Crystal & Symmetry & Case & Theory & Remark & Result & lab value \\
\hline
Ru3PtNiAl5 & P4mm & - & optPBE-vdW & - & D(E) averaged from about 0.2 eV below to about 0.2 eV above EF 0.408 states/eV per atom & - \\
W3Pb & Pm-3n & - & DFT (PBEsol) & - & D(E) averaged from about 0.2 eV below to about 0.2 eV above EF 0.581 states/eV per atom; polycrystalline shear modulus in the Voigt-Reuss-Hill approximation 92.91 GPa; E_Hill 247.7 GPa; elastic stiffness c11 434.7 GPa; elastic stiffness c12 154.0 GPa; elastic stiffness c44 70.07 GPa & - \\
AlMo4Ti5 & No. 123 & - & DFT (PBEsol) & - & D(E) averaged from about 0.2 eV below to about 0.2 eV above EF 1.292 states/eV per atom & - \\
Lu5FeAg4 & P4/mmm & - & r2SCAN meta-GGA & - & D(E) averaged from about 0.2 eV below to about 0.2 eV above EF 0.791 states/eV per atom; spin polarisation near the Fermi level -29.91 %; maximum local spin moment 2.137 μ_B & - \\
Au5CaSi2 & No. 71 & -0.5% uniaxial strain along [010] & r2SCAN meta-GGA & - & D(E) averaged from about 0.2 eV below to about 0.2 eV above EF 0.293 states/eV per atom; strain energy per atom 0.209 meV/atom; σ_uniaxial (tensile > 0) -0.766 GPa & - \\
TiPt3Al5 & Imm2 & +3% uniaxial strain along [100], other dimensions held & LAK & - & D(E) averaged from about 0.2 eV below to about 0.2 eV above EF 0.533 states/eV per atom & - \\
InMgNiPt & No. 216 & at 2 GPa & TM & - & D(E) averaged from about 0.2 eV below to about 0.2 eV above EF 0.511 states/eV per atom; mean carrier speed at the Fermi energy 6.659 10⁵ m/s & - \\
MoNi4Pd2Zn & No. 115 & - & DFT (PBEsol) & - & D(E) averaged from about 0.2 eV below to about 0.2 eV above EF 0.463 states/eV per atom & - \\
Nb2WTa5 & Imm2 & - & r2SCAN+rVV10 & - & D(E) averaged from about 0.2 eV below to about 0.2 eV above EF 1.151 states/eV per atom & - \\
C5Si2TiV2 & No. 156 & - & mBEEF & doubtful: the average over energy may be far from the value at the Fermi level itself, and can even change the other way & D(E) averaged from about 0.2 eV below to about 0.2 eV above EF 0.381 states/eV per atom & - \\
Ba2ReNiO6 & Fm-3m & on the lattice of Ba2UNiO6 & PBEsol+SOC & - & D(E) averaged from about 0.2 eV below to about 0.2 eV above EF 0.755 states/eV per atom; maximum local spin moment 1.303 μ_B; magnitude of the largest atomic orbital magnetic moment 0.120 μ_B & unstrained Ba2ReNiO6 (six-layer hexagonal, P3m1): ordered moment 1.6 μB (for Ni, along c, neutron powder diffraction) \\
Al4Rh2Ru & No. 160 & +2% biaxial strain in the (0001) plane & HISS & doubtful: the average over energy may be far from the value at the Fermi level itself, and can even change the other way & D(E) averaged from about 0.2 eV below to about 0.2 eV above EF 0.474 states/eV per atom & - \\